tungsten-copper-hafnium metallic glass (63 at.% W, 27 at.% Cu and 10 at.% Hf) by DFT-r2SCAN (remark: a learned potential made the glass) → density 16.01 g/cm³, average coordination number Z 12.5, average bond distance 2.819 Å, per-atom formation energy 0.352 eV atom⁻¹
amorphous In62Sn24Zn14 oxide by r²SCAN+rVV10 (remark: a learned potential made the glass) → density 6.686 g/cm³, Young's modulus 109 GPa, mean coordination of the cations 5.52, average bond distance 2.117 Å, per-atom formation energy -1.74 eV atom⁻¹
amorphous Fe76P24 by DFT-r2SCAN (remark: a learned potential made the glass) → density 7.036 g/cm³, average coordination number Z 12.1, average bond distance 2.558 Å, per-atom formation energy -0.143 eV atom⁻¹
amorphous arsenic-sulfur (26 at.% As and 74 at.% S) by r²SCAN+rVV10 (remark: a learned potential made the glass) → density 2.709 g/cm³, Young's modulus 13.1 GPa, average coordination number Z 2.26, average bond distance 2.216 Å, per-atom formation energy -0.00166 eV atom⁻¹
amorphous Ti61Hf31Pb8 oxide by r²SCAN+rVV10 (remark: a learned potential made the glass) → density 6.227 g/cm³, Young's modulus 119 GPa, mean coordination of the cations 6.01, average bond distance 2.060 Å, per-atom formation energy -3.33 eV atom⁻¹
amorphous Zr53La23Hf12Ti12 oxide by r²SCAN+rVV10 (remark: a learned potential made the glass) → density 5.952 g/cm³, Young's modulus 116 GPa, mean coordination of the cations 6.50, average bond distance 2.212 Å, per-atom formation energy -3.68 eV atom⁻¹
a-Si-Al-Ge-La-O (cation ratio Si:Al:Ge:La = 68:14:12:6) by r²SCAN+rVV10 (remark: a learned potential made the glass) → density 2.712 g/cm³, Young's modulus 63.5 GPa, mean coordination of the cations 4.18, average bond distance 1.742 Å, per-atom formation energy -2.85 eV atom⁻¹
a-ITO (In:Sn = 93:7) by r²SCAN+rVV10 (remark: a learned potential made the glass) → density 6.913 g/cm³, Young's modulus 116 GPa, mean coordination of the cations 5.68, average bond distance 2.161 Å, per-atom formation energy -1.78 eV atom⁻¹
a-Hf17.1Zr14.6Sc3.9O54.7N9.7 by r²SCAN+rVV10 (remark: a learned potential made the glass) → density 7.355 g/cm³, Young's modulus 151 GPa, mean coordination of the cations 6.20, average bond distance 2.124 Å, per-atom formation energy -3.37 eV atom⁻¹
amorphous W69Zr31 by DFT-r2SCAN (remark: a learned potential made the glass) → density 13.96 g/cm³, average coordination number Z 12.7, average bond distance 2.986 Å, per-atom formation energy 0.295 eV atom⁻¹
a-Hf22.3Si11.6Al4.6O35N26.4 by r²SCAN+rVV10 (remark: a learned potential made the glass) → density 7.269 g/cm³, Young's modulus 157 GPa, mean coordination of the cations 5.18, average bond distance 2.002 Å, per-atom formation energy -2.55 eV atom⁻¹
amorphous Zr54Al23Sc23 oxide by r²SCAN+rVV10 (remark: a learned potential made the glass) → density 4.777 g/cm³, Young's modulus 146 GPa, mean coordination of the cations 6.04, average bond distance 2.074 Å, per-atom formation energy -3.60 eV atom⁻¹
a-Zr-Bi-O (cation ratio Zr:Bi = 71:29) by r²SCAN+rVV10 (remark: a learned potential made the glass) → density 6.564 g/cm³, Young's modulus 106 GPa, mean coordination of the cations 6.23, average bond distance 2.186 Å, per-atom formation energy -3.05 eV atom⁻¹
a-Sn-Zn-Ge-In-O (cation ratio Sn:Zn:Ge:In = 54:25:16:5) by r²SCAN+rVV10 (remark: a learned potential made the glass) → density 6.157 g/cm³, Young's modulus 119 GPa, mean coordination of the cations 5.36, average bond distance 2.026 Å, per-atom formation energy -1.72 eV atom⁻¹
amorphous In59Al33Si8 oxide by r²SCAN+rVV10 (remark: a learned potential made the glass) → density 5.494 g/cm³, Young's modulus 119 GPa, mean coordination of the cations 5.15, average bond distance 2.023 Å, per-atom formation energy -2.36 eV atom⁻¹
amorphous Co59B29Ga7C5 by DFT-r2SCAN (remark: a learned potential made the glass) → density 7.877 g/cm³, average coordination number Z 11.5, average bond distance 2.338 Å, per-atom formation energy 0.0218 eV atom⁻¹
a-La-Hf-O (cation ratio La:Hf = 64:36) by r²SCAN+rVV10 (remark: a learned potential made the glass) → density 7.231 g/cm³, Young's modulus 94.3 GPa, mean coordination of the cations 6.45, average bond distance 2.341 Å, per-atom formation energy -3.74 eV atom⁻¹
amorphous Mg-doped ZrO2 (22 cation % Mg) by r²SCAN+rVV10 (remark: a learned potential made the glass) → density 5.146 g/cm³, Young's modulus 134 GPa, mean coordination of the cations 6.12, average bond distance 2.111 Å, per-atom formation energy -3.54 eV atom⁻¹
amorphous Fe83P17 by DFT-r2SCAN (remark: a learned potential made the glass) → density 7.198 g/cm³, average coordination number Z 12.4, average bond distance 2.573 Å, per-atom formation energy -0.0738 eV atom⁻¹
a-Bi-Ta-O (cation ratio Bi:Ta = 65:35) by r²SCAN+rVV10 (remark: a learned potential made the glass) → density 8.550 g/cm³, Young's modulus 61.6 GPa, mean coordination of the cations 5.60, average bond distance 2.190 Å, per-atom formation energy -2.08 eV atom⁻¹
a-ITZO (Zn:Sn:In = 75:20:5) by r²SCAN+rVV10 (remark: a learned potential made the glass) → density 5.949 g/cm³, Young's modulus 101 GPa, mean coordination of the cations 4.60, average bond distance 2.019 Å, per-atom formation energy -1.62 eV atom⁻¹
nickel-iron-phosphorus metallic glass (67 at.% Ni, 10 at.% Fe and 23 at.% P) by DFT-r2SCAN (remark: a learned potential made the glass) → density 7.873 g/cm³, average coordination number Z 11.8, average bond distance 2.472 Å, per-atom formation energy -0.291 eV atom⁻¹
amorphous antimony-tellurium (45 at.% Sb and 55 at.% Te) by r²SCAN+rVV10 (remark: a learned potential made the glass) → density 5.880 g/cm³, Young's modulus 21.0 GPa, average coordination number Z 2.67, average bond distance 2.897 Å, per-atom formation energy 0.0108 eV atom⁻¹
amorphous Ga39Zn39In22 oxide by r²SCAN+rVV10 (remark: a learned potential made the glass) → density 5.681 g/cm³, Young's modulus 96.2 GPa, mean coordination of the cations 4.59, average bond distance 1.987 Å, per-atom formation energy -1.79 eV atom⁻¹
amorphous germanium-antimony-tellurium-selenium (42 at.% Ge, 25 at.% Sb, 25 at.% Te and 8 at.% Se) by r²SCAN+rVV10 (remark: a learned potential made the glass) → density 5.634 g/cm³, Young's modulus 36.9 GPa, average coordination number Z 3.19, average bond distance 2.674 Å, per-atom formation energy 0.0696 eV atom⁻¹
amorphous germanium-tellurium-selenium (50 at.% Ge, 21 at.% Te and 29 at.% Se) by r²SCAN+rVV10 (remark: a learned potential made the glass) → density 5.109 g/cm³, Young's modulus 29.3 GPa, average coordination number Z 3.00, average bond distance 2.580 Å, per-atom formation energy -0.0374 eV atom⁻¹
a-Si-B-Mg-Al-O (cation ratio Si:B:Mg:Al = 59:24:9:8) by r²SCAN+rVV10 (remark: a learned potential made the glass) → density 2.293 g/cm³, Young's modulus 63.4 GPa, mean coordination of the cations 3.84, average bond distance 1.628 Å, per-atom formation energy -2.88 eV atom⁻¹
amorphous Si50Al40Ge10 oxide by r²SCAN+rVV10 (remark: a learned potential made the glass) → density 2.741 g/cm³, Young's modulus 87.5 GPa, mean coordination of the cations 4.12, average bond distance 1.702 Å, per-atom formation energy -2.89 eV atom⁻¹
a-ITZO (Sn:Zn:In = 57:25:18) by r²SCAN+rVV10 (remark: a learned potential made the glass) → density 6.477 g/cm³, Young's modulus 119 GPa, mean coordination of the cations 5.54, average bond distance 2.076 Å, per-atom formation energy -1.73 eV atom⁻¹
amorphous germanium-antimony-tellurium (28 at.% Ge, 34 at.% Sb and 38 at.% Te) by r²SCAN+rVV10 (remark: a learned potential made the glass) → density 5.756 g/cm³, Young's modulus 27.7 GPa, average coordination number Z 2.98, average bond distance 2.765 Å, per-atom formation energy 0.0742 eV atom⁻¹
amorphous Sn50Ga41Hf9 oxide by r²SCAN+rVV10 (remark: a learned potential made the glass) → density 6.531 g/cm³, Young's modulus 134 GPa, mean coordination of the cations 5.55, average bond distance 2.019 Å, per-atom formation energy -2.02 eV atom⁻¹
a-Hf-Zr-La-O (cation ratio Hf:Zr:La = 54:32:14) by r²SCAN+rVV10 (remark: a learned potential made the glass) → density 7.565 g/cm³, Young's modulus 125 GPa, mean coordination of the cations 6.38, average bond distance 2.169 Å, per-atom formation energy -3.71 eV atom⁻¹